{"compound": "AlB2N3", "space_group": "P3m1", "system": "under 10 GPa pressure", "method": "HSE06+BSE", "n_BSE(589 nm)": 2.203}
{"compound": "HfSnO4", "space_group": "Pmmm", "method": "HSE06+BSE", "n_BSE(589 nm)": 2.064}
{"compound": "magnesium metastannate", "space_group": "Cmcm", "method": "HSE06+BSE", "n_BSE(589 nm)": 2.026}
{"compound": "K2Al2SeS3", "space_group": "P1", "method": "HSE06+BSE", "n_BSE(589 nm)": 2.046}